La$_{2}$Ir$_{2}$Zn [Immm], on the lattice of La2Ni2Zn
functional: r2SCAN
density of states within about 0.2 eV of the Fermi level: 0.672 states/eV per atom
Drude plasma energy (mean over directions): 4.412 eV
resistivity times mean free path, ρλ (mean over directions): 12.65 10⁻¹⁶ Ω m²

PtPd3Ge2Si2 [Amm2], on the lattice of PtNi3Ge2Si2
functional: HSE06
density of states within about 0.2 eV of the Fermi level: 0.154 states/eV per atom

In$_{2}$HfN$_{3}$ [P-3m1]
functional: HSE06
density of states within about 0.2 eV of the Fermi level: 0.210 states/eV per atom
shear modulus (Hill average): 98.75 GPa
Young's modulus (Hill average): 247.3 GPa
elastic constant C11: 331.8 GPa
elastic constant C12: 105.8 GPa
elastic constant C13: 73.79 GPa

Au$_{2}$Ag$_{3}$ [R-3m], on the lattice of Ni2Ag3
functional: HSE06
density of states within about 0.2 eV of the Fermi level: 0.215 states/eV per atom

TiP-type ZrAs, +1.8% shear strain between [11-20] and [0001]
functional: r2SCAN
density of states within about 0.2 eV of the Fermi level: 0.324 states/eV per atom
energy relative to the unstrained cell: 2.356 meV/atom
shear stress: 2.046 GPa

SrRh$_{2}$B$_{2}$N [I4/mmm]
functional: LDA
density of states within about 0.2 eV of the Fermi level: 0.260 states/eV per atom

EuGe2-type BaSi$_{2}$
functional: PBEsol
density of states within about 0.2 eV of the Fermi level: 0.380 states/eV per atom
mean Fermi velocity: 5.868 10⁵ m/s

D019 Ni$_{3}$Sn, -1.2% uniaxial strain along [1-100]
functional: r2SCAN
density of states within about 0.2 eV of the Fermi level: 0.568 states/eV per atom
energy relative to the unstrained cell: 1.315 meV/atom
uniaxial stress, positive in tension: -2.800 GPa

ZrTaGaC [P-3m1]
functional: SCAN
density of states within about 0.2 eV of the Fermi level: 0.284 states/eV per atom

ZrTiSe$_{4}$ [P2/m], -3% biaxial strain in the (100) plane
functional: HSE06+D3(BJ)
density of states within about 0.2 eV of the Fermi level: 0.115 states/eV per atom
energy relative to the unstrained cell: 19.44 meV/atom
mean in-plane stress, positive in tension: -4.710 GPa

TaPd6Sn [P4/mmm]
functional: BEEF-vdW
density of states within about 0.2 eV of the Fermi level: 0.525 states/eV per atom

SrNiAuCd [R3m]
functional: HSE06
density of states within about 0.2 eV of the Fermi level: 0.399 states/eV per atom
mean Fermi velocity: 7.147 10⁵ m/s